Relaxed structures from a DFT study of Si on Sb's site at the Sb core of the 30° Shockley partial in AlSb (F-43m)

They can include metastable forms and reference structures, such as a clean host or a free molecule. Learned potentials proposed many of the starting structures, and made any amorphous part.

The defect in the dipole's cell (Al288Sb287Si, charge -3), relaxed in r2SCAN:
576
Lattice="23.3494 -21.4254 1.0394 22.1577 21.4254 -0.9375 0 0 17.4789" pbc="T T T"
Sb 13.615 10.239 -0.405
Al 16.154 11.123 -0.266
Al 31.305 11.175 -0.33
Sb 18.728 6.673 -0.218
Sb 26.316 6.674 -0.18
Al 21.255 7.559 -0.179
Al 28.83 7.57 -0.238
Sb 21.235 10.235 -0.192
Sb 28.802 10.241 -0.241
Al 23.761 11.129 -0.185
Sb 16.184 13.806 -0.235
Al 18.724 14.692 -0.155
Al 26.296 14.708 -0.181
Al 26.384 4.001 -0.12
Sb 23.773 13.803 -0.146
Sb 18.789 17.368 -0.06
Sb 26.344 17.379 -0.101
Al 16.463 0.429 0.018
Al 24.009 0.433 0.04
Al 21.329 18.275 -0.03
Sb 13.986 -0.47 0.066
Al 14.099 -3.136 0.272
Al 29.27 -3.121 0.252
Sb 31.914 -7.568 0.419
Sb 11.627 -4.082 0.438
Sb 34.466 -3.914 0.414
Al 11.669 -6.725 0.471
Al 34.446 -6.621 0.521
Sb 9.148 -7.599 0.641
Al 6.706 -3.113 0.759
Al 37.028 -3.069 0.911
Sb 6.843 -0.433 0.866
Al 4.359 0.446 1
Sb 44.861 -0.47 1.191
Al 42.377 0.444 1.246
Sb 4.639 3.117 1.315
Sb 37.195 -0.408 1.369
Al 7.235 3.934 1.385
Sb 7.258 6.639 1.488
Al 37.581 4.081 1.624
Sb 37.623 6.742 1.67
Al 9.802 7.522 1.686
Sb 10.298 -0.601 1.828
Sb 12.434 3.041 1.82
Sb 35.072 3.26 1.811
Al 32.589 7.639 1.805
Sb 32.571 10.298 1.831
Al 12.346 11.159 1.756
Al 14.946 3.978 1.944
Sb 14.91 6.667 1.861
Sb 30.097 6.688 1.939
Sb 17.433 10.239 1.932
Al 30.158 4.011 2.004
Sb 22.528 6.67 2.014
Al 17.441 7.557 1.954
Al 25.048 7.562 2.006
Sb 25.022 10.234 1.996
Al 19.966 11.127 1.991
Al 27.54 11.133 1.952
Sb 19.989 13.805 2.031
Sb 27.539 13.801 1.989
Al 22.521 14.701 2.049
Sb 32.743 -0.454 2.118
Sb 20.071 3.109 2.06
Sb 27.654 3.11 2.069
Al 22.59 3.995 2.076
Sb 22.581 17.376 2.14
Al 25.116 18.286 2.11
Sb 25.303 -0.46 2.224
Al 12.677 0.374 2.234
Al 20.21 0.436 2.223
Al 27.811 0.436 2.182
Sb 17.704 -0.45 2.25
Sb 20.397 -18.301 2.399
Al 22.922 -17.398 2.365
Sb 22.995 -14.72 2.445
Sb 22.93 -4.018 2.378
Al 17.852 -3.121 2.39
Al 25.449 -3.132 2.381
Al 17.977 -13.804 2.51
Al 25.527 -13.831 2.457
Sb 25.552 -11.152 2.484
Sb 17.98 -11.134 2.538
Al 28.087 -10.27 2.532
Al 20.497 -10.25 2.487
Sb 20.473 -7.577 2.469
Sb 28.077 -7.59 2.499
Al 15.41 -6.683 2.537
Al 22.992 -6.692 2.45
Sb 15.353 -4.017 2.471
Sb 30.567 -4.016 2.478
Al 33.092 -3.08 2.53
Al 30.61 -6.695 2.579
Al 10.396 -3.105 2.624
Al 35.056 0.72 2.618
Sb 33.17 -11.197 2.683
Al 12.929 -10.234 2.663
Sb 12.898 -7.568 2.679
Sb 35.718 -7.564 2.738
Al 7.894 -6.713 2.845
Sb 7.912 -4.062 2.912
Al 38.267 -6.707 2.98
Sb 38.326 -4.027 3.072
Al 8.218 0.395 3.088
Al 40.891 -3.15 3.175
Sb 3.123 -0.456 3.204
Al 0.625 0.444 3.286
Sb 41.143 -0.481 3.414
Al 38.65 0.393 3.513
Sb 8.5 3.056 3.597
Sb 38.804 3.094 3.753
Al 11.076 3.891 3.935
Sb 11.076 6.604 3.907
Al 36.362 7.647 3.862
Al 33.87 4.19 4.005
Sb 33.83 6.829 3.996
Al 13.607 7.539 4.022
Sb 13.615 10.241 3.967
Al 31.314 11.168 4.039
Al 28.834 7.58 4.129
Sb 28.804 10.251 4.128
Al 16.153 11.13 4.106
Sb 16.18 13.817 4.139
Sb 16.254 3.104 4.169
Sb 31.428 3.112 4.174
Al 18.778 3.992 4.228
Al 26.381 3.999 4.247
Sb 18.725 6.671 4.155
Sb 26.321 6.675 4.188
Al 21.252 7.557 4.192
Sb 21.236 10.234 4.178
Al 23.762 11.129 4.185
Sb 23.778 13.804 4.224
Al 18.723 14.697 4.219
Al 26.303 14.707 4.193
Al 31.524 0.415 4.326
Sb 23.87 3.106 4.272
Sb 18.786 17.374 4.32
Sb 26.352 17.379 4.275
Al 21.331 18.279 4.341
Sb 21.507 -0.454 4.411
Sb 29.027 -0.461 4.408
Al 16.402 0.432 4.423
Al 24.016 0.433 4.392
Sb 24.179 -18.299 4.534
Al 26.728 -17.407 4.544
Al 21.642 -3.126 4.547
Sb 13.901 -0.465 4.497
Al 19.148 -17.405 4.601
Sb 26.794 -14.725 4.638
Al 21.739 -13.83 4.637
Sb 24.265 -7.587 4.641
Al 19.196 -6.684 4.649
Sb 19.132 -4.013 4.578
Sb 26.735 -4.028 4.586
Al 29.259 -3.125 4.628
Sb 19.219 -14.725 4.674
Al 29.343 -13.855 4.699
Sb 21.758 -11.152 4.666
Sb 29.367 -11.162 4.724
Al 24.283 -10.263 4.665
Al 16.714 -10.237 4.728
Sb 16.683 -7.571 4.714
Al 26.793 -6.703 4.67
Al 14.076 -3.128 4.657
Sb 14.198 -11.116 4.828
Al 31.907 -10.269 4.844
Sb 31.919 -7.568 4.788
Sb 34.483 -3.913 4.78
Al 11.633 -6.641 4.874
Al 34.453 -6.622 4.888
Sb 11.568 -3.968 4.879
Sb 9.142 -7.597 5.015
Al 6.722 -3.14 5.141
Al 35.11 0.721 5.233
Al 37.066 -3.104 5.26
Sb 6.921 -0.466 5.281
Al 4.43 0.444 5.388
Sb 44.853 -0.463 5.561
Al 42.349 0.441 5.64
Sb 37.418 -0.477 5.72
Sb 4.64 3.122 5.686
Al 7.208 3.99 5.759
Al 37.605 4.084 5.95
Sb 7.251 6.678 5.86
Sb 37.631 6.744 6.012
Sb 35.114 3.237 6.132
Al 9.803 7.528 6.061
Al 12.346 11.161 6.128
Sb 12.401 3.031 6.195
Sb 14.9 6.653 6.236
Al 32.583 7.648 6.209
Sb 32.568 10.304 6.218
Al 14.927 3.961 6.321
Al 30.149 4.016 6.34
Sb 30.092 6.692 6.307
Al 17.433 7.549 6.325
Sb 17.43 10.232 6.3
Al 27.542 11.133 6.326
Sb 20.073 3.108 6.432
Sb 27.646 3.11 6.436
Al 22.592 3.994 6.448
Sb 22.529 6.669 6.383
Al 25.05 7.561 6.373
Sb 25.022 10.235 6.366
Al 19.964 11.121 6.36
Sb 19.99 13.799 6.398
Sb 27.541 13.802 6.368
Al 22.521 14.698 6.418
Sb 32.958 -0.394 6.472
Sb 22.584 17.374 6.507
Al 25.118 18.286 6.484
Sb 17.718 -0.454 6.61
Sb 25.276 -0.466 6.597
Al 20.223 0.435 6.58
Al 27.772 0.436 6.574
Al 22.924 -17.403 6.732
Sb 22.926 -4.021 6.74
Al 25.444 -3.136 6.749
Al 12.589 0.372 6.692
Sb 20.393 -18.303 6.77
Sb 22.998 -14.723 6.813
Al 25.531 -13.832 6.824
Sb 20.472 -7.579 6.83
Al 22.99 -6.694 6.816
Sb 15.351 -4.02 6.841
Sb 30.592 -3.994 6.842
Al 17.852 -3.125 6.756
Al 17.983 -13.802 6.869
Sb 25.556 -11.151 6.852
Sb 17.982 -11.134 6.897
Al 20.499 -10.25 6.852
Al 28.092 -10.267 6.899
Sb 28.087 -7.583 6.867
Al 15.412 -6.686 6.905
Al 30.621 -6.68 6.946
Al 33.122 -3.045 6.887
Al 12.928 -10.235 7.024
Sb 12.899 -7.57 7.035
Sb 33.171 -11.193 7.056
Sb 35.715 -7.562 7.112
Al 7.897 -6.713 7.227
Al 10.404 -3.095 7.174
Sb 7.915 -4.059 7.312
Al 38.262 -6.703 7.36
Sb 38.309 -4.02 7.467
Al 8.132 0.43 7.528
Al 40.872 -3.138 7.551
Sb 3.144 -0.456 7.566
Al 0.648 0.445 7.638
Sb 41.056 -0.459 7.814
Sb 10.484 -0.578 7.939
Al 38.553 0.475 7.959
Sb 8.454 3.09 7.963
Sb 38.786 3.15 8.132
Al 36.368 7.609 8.216
Al 11.047 3.874 8.314
Al 33.865 4.061 8.346
Sb 11.066 6.593 8.283
Sb 13.612 10.232 8.338
Sb 33.854 6.73 8.352
Al 13.597 7.529 8.396
Al 31.304 11.171 8.415
Sb 16.255 3.087 8.539
Sb 31.39 3.134 8.532
Sb 18.723 6.669 8.525
Al 28.829 7.568 8.502
Sb 21.233 10.233 8.548
Sb 28.8 10.239 8.501
Al 16.151 11.118 8.475
Sb 16.184 13.803 8.504
Al 31.603 0.471 8.614
Sb 23.875 3.104 8.642
Al 18.775 3.991 8.597
Al 26.385 4 8.618
Sb 26.315 6.673 8.559
Al 21.251 7.556 8.562
Al 23.759 11.127 8.556
Sb 23.771 13.803 8.597
Al 18.724 14.691 8.583
Al 26.295 14.705 8.568
Sb 29.096 -0.454 8.741
Sb 18.79 17.368 8.676
Sb 26.339 17.378 8.656
Al 21.332 18.276 8.704
Sb 21.513 -0.459 8.774
Al 16.475 0.417 8.814
Al 24.012 0.431 8.766
Sb 24.18 -18.298 8.904
Al 26.725 -17.406 8.918
Sb 19.14 -4.023 8.939
Al 21.647 -3.131 8.912
Sb 13.985 -0.469 8.893
Al 19.15 -17.397 8.973
Sb 19.217 -14.718 9.043
Sb 26.792 -14.724 9.007
Al 21.74 -13.828 9.005
Sb 21.759 -11.15 9.033
Al 24.285 -10.261 9.033
Sb 24.268 -7.584 9.008
Al 19.2 -6.693 9.013
Al 26.797 -6.701 9.037
Sb 26.743 -4.023 8.951
Al 14.1 -3.138 9.045
Al 29.269 -3.122 8.989
Al 29.337 -13.844 9.079
Sb 29.364 -11.155 9.099
Al 16.715 -10.256 9.091
Sb 16.69 -7.59 9.074
Sb 14.202 -11.155 9.175
Al 31.905 -10.266 9.215
Sb 31.915 -7.566 9.159
Sb 34.466 -3.912 9.154
Al 11.671 -6.738 9.28
Al 34.447 -6.619 9.261
Sb 11.631 -4.094 9.311
Sb 9.145 -7.603 9.394
Al 6.705 -3.132 9.53
Al 37.028 -3.067 9.648
Sb 6.833 -0.45 9.702
Al 4.355 0.448 9.806
Sb 44.877 -0.468 9.904
Al 42.388 0.445 9.97
Sb 37.193 -0.406 10.104
Sb 4.619 3.125 10.069
Al 7.189 3.994 10.146
Sb 7.243 6.681 10.24
Al 37.58 4.081 10.354
Sb 37.622 6.742 10.393
Al 9.797 7.528 10.433
Sb 35.072 3.26 10.547
Al 32.587 7.625 10.543
Al 12.344 11.16 10.496
Sb 12.375 2.983 10.566
Sb 14.889 6.628 10.604
Sb 32.572 10.28 10.57
Al 14.912 3.928 10.688
Al 30.157 4.005 10.742
Sb 30.095 6.68 10.677
Al 17.423 7.537 10.695
Al 25.048 7.559 10.745
Sb 17.423 10.223 10.672
Sb 25.018 10.23 10.736
Al 19.957 11.116 10.73
Al 27.537 11.123 10.695
Sb 27.532 13.789 10.738
Sb 20.081 3.107 10.797
Sb 27.653 3.106 10.807
Al 22.596 3.995 10.814
Sb 22.529 6.669 10.752
Sb 19.979 13.796 10.77
Al 22.51 14.695 10.79
Sb 32.74 -0.454 10.857
Al 27.811 0.433 10.918
Sb 22.563 17.37 10.881
Al 25.092 18.282 10.86
Sb 17.79 -0.468 10.983
Sb 25.303 -0.463 10.955
Al 20.269 0.437 10.956
Sb 20.4 -18.3 11.136
Al 22.926 -17.399 11.102
Sb 22.931 -4.02 11.109
Al 17.882 -3.139 11.126
Al 25.45 -3.135 11.116
Al 12.58 0.315 11.081
Sb 22.996 -14.721 11.182
Al 17.977 -13.807 11.243
Al 25.529 -13.832 11.195
Sb 25.551 -11.152 11.222
Al 20.498 -10.252 11.221
Sb 20.474 -7.58 11.2
Sb 28.076 -7.591 11.241
Al 22.992 -6.694 11.185
Sb 15.391 -4.049 11.206
Sb 30.565 -4.015 11.217
Sb 17.98 -11.138 11.269
Al 28.087 -10.273 11.276
Al 15.436 -6.713 11.273
Al 30.608 -6.695 11.319
Al 33.091 -3.079 11.269
Sb 33.168 -11.192 11.426
Al 12.951 -10.312 11.388
Sb 12.951 -7.669 11.405
Al 35.055 0.72 11.354
Sb 35.717 -7.563 11.478
Al 7.888 -6.737 11.601
Al 10.413 -3.247 11.574
Al 38.266 -6.707 11.718
Sb 7.889 -4.086 11.691
Sb 38.324 -4.026 11.809
Al 40.888 -3.149 11.91
Sb 3.067 -0.46 11.963
Al 0.584 0.449 12.025
Al 8.015 0.42 11.966
Sb 41.142 -0.478 12.138
Al 38.649 0.398 12.244
Sb 8.459 3.073 12.335
Sb 10.377 -0.681 12.356
Sb 38.8 3.099 12.49
Sb 11.065 6.59 12.649
Al 36.37 7.617 12.601
Al 11.058 3.871 12.692
Al 33.869 4.184 12.744
Sb 33.83 6.821 12.736
Sb 13.61 10.231 12.705
Al 13.597 7.527 12.761
Al 16.147 11.123 12.845
Al 31.311 11.139 12.78
Sb 16.266 3.088 12.902
Sb 31.426 3.108 12.914
Sb 18.726 6.668 12.892
Sb 26.319 6.669 12.927
Al 21.252 7.555 12.93
Al 28.832 7.568 12.869
Sb 21.232 10.231 12.917
Sb 28.799 10.234 12.869
Al 23.757 11.124 12.925
Sb 16.174 13.811 12.877
Al 26.289 14.698 12.936
Sb 23.874 3.104 13.01
Al 18.784 3.991 12.962
Al 26.383 3.996 12.986
Sb 23.766 13.797 12.965
Al 18.715 14.692 12.958
Sb 26.325 17.367 13.019
Sb 29.022 -0.463 13.148
Al 16.525 0.422 13.148
Al 24.037 0.432 13.134
Al 31.52 0.412 13.067
Sb 18.773 17.37 13.059
Al 21.313 18.277 13.081
Sb 14.069 -0.496 13.206
Sb 21.537 -0.458 13.155
Sb 24.166 -18.297 13.281
Al 19.146 -17.403 13.338
Al 26.714 -17.401 13.301
Sb 19.154 -4.024 13.318
Sb 26.732 -4.028 13.326
Al 21.658 -3.13 13.286
Sb 19.215 -14.723 13.413
Sb 26.787 -14.72 13.382
Al 21.737 -13.828 13.375
Sb 21.753 -11.15 13.405
Al 24.28 -10.263 13.404
Sb 24.262 -7.586 13.381
Al 19.21 -6.693 13.389
Al 26.79 -6.704 13.41
Al 14.125 -3.167 13.392
Al 29.256 -3.126 13.367
Al 29.337 -13.855 13.466
Sb 29.364 -11.162 13.475
Al 16.722 -10.253 13.467
Sb 16.702 -7.588 13.455
Sb 31.917 -7.567 13.528
Sb 34.482 -3.912 13.519
Sb 14.215 -11.157 13.567
Al 31.904 -10.267 13.587
Al 11.697 -6.845 13.616
Al 34.451 -6.62 13.628
Sb 11.701 -4.229 13.647
Sb 9.149 -7.632 13.759
Al 6.679 -3.125 13.9
Al 37.066 -3.103 13.998
Al 35.112 0.719 13.971
Sb 6.755 -0.454 14.131
Al 4.303 0.457 14.176
Sb 44.817 -0.464 14.299
Al 42.323 0.443 14.376
Sb 4.624 3.125 14.441
Sb 37.424 -0.475 14.456
Al 7.218 3.945 14.545
Sb 7.251 6.645 14.618
Al 37.605 4.082 14.696
Sb 37.63 6.742 14.766
Al 9.799 7.52 14.804
Sb 12.422 2.998 14.922
Sb 35.114 3.236 14.873
Al 12.343 11.159 14.865
Al 14.933 3.955 15.048
Sb 14.903 6.648 14.969
Sb 30.09 6.684 15.049
Al 32.582 7.635 14.95
Sb 17.428 10.23 15.038
Sb 32.572 10.288 14.96
Si 10.44 -0.706 15.114
Al 30.148 4.01 15.081
Sb 22.532 6.671 15.121
Al 17.433 7.547 15.061
Al 25.051 7.561 15.112
Sb 25.023 10.234 15.105
Al 19.961 11.117 15.099
Al 27.542 11.132 15.064
Sb 19.982 13.794 15.137
Sb 27.545 13.8 15.101
Sb 32.958 -0.394 15.211
Sb 20.081 3.109 15.168
Sb 27.645 3.107 15.178
Al 22.598 3.996 15.185
Al 22.511 14.692 15.158
Sb 22.563 17.366 15.246
Al 25.089 18.277 15.223
Sb 25.276 -0.465 15.348
Al 12.639 0.308 15.322
Al 20.266 0.438 15.327
Al 27.772 0.434 15.32
Sb 17.78 -0.462 15.355
Sb 20.383 -18.301 15.511
Al 22.911 -17.397 15.476
Sb 22.927 -4.021 15.488
Al 17.881 -3.134 15.497
Al 25.445 -3.136 15.492
Sb 22.99 -14.719 15.554
Al 17.982 -13.803 15.613
Al 25.524 -13.828 15.568
Sb 17.981 -11.135 15.646
Sb 25.551 -11.147 15.593
Al 20.498 -10.25 15.596
Al 28.089 -10.265 15.646
Sb 20.472 -7.579 15.58
Sb 28.085 -7.581 15.61
Al 15.434 -6.705 15.646
Al 22.99 -6.694 15.56
Sb 15.389 -4.04 15.582
Sb 30.59 -3.993 15.582
Al 33.122 -3.045 15.627
Al 30.62 -6.679 15.687
Al 10.436 -3.093 15.726
Sb 33.168 -11.199 15.794
Al 12.952 -10.309 15.778
Sb 12.951 -7.667 15.794
Sb 35.712 -7.564 15.85
Al 7.9 -6.707 15.956
Sb 7.935 -4.054 16.03
Al 38.259 -6.704 16.099
Sb 38.306 -4.021 16.207
Al 8.412 0.28 16.204
Al 40.867 -3.139 16.293
Sb 3.04 -0.467 16.323
Al 0.576 0.454 16.388
Sb 41.052 -0.46 16.561
Al 38.551 0.473 16.703
Sb 8.536 2.988 16.702
Sb 38.783 3.149 16.878
Al 11.087 3.879 17.041
Sb 11.082 6.595 17.015
Al 36.37 7.609 16.978
Al 33.867 4.06 17.089
Sb 33.855 6.73 17.097
Al 13.608 7.538 17.128
Sb 16.262 3.102 17.27
Sb 31.39 3.134 17.274
Al 18.782 3.995 17.331
Al 31.605 0.471 17.355
Sb 23.873 3.106 17.384
Sb 21.508 -0.457 17.54
Sb 29.097 -0.453 17.485
Sb 24.168 -18.294 17.646
Al 19.145 -17.396 17.717
Al 26.717 -17.4 17.666
Sb 26.788 -14.719 17.75
Al 21.736 -13.826 17.749
Sb 19.139 -4.019 17.697
Sb 26.742 -4.02 17.695
Al 21.647 -3.129 17.662
Sb 19.214 -14.717 17.788
Al 29.339 -13.856 17.826
Sb 29.365 -11.164 17.84
Sb 21.757 -11.148 17.777
Al 16.713 -10.252 17.842
Al 24.282 -10.26 17.776
Sb 16.688 -7.584 17.833
Sb 24.267 -7.582 17.752
Al 19.199 -6.69 17.765
Al 26.796 -6.697 17.779
Sb 14.204 -11.155 17.958
Al 31.904 -10.268 17.954
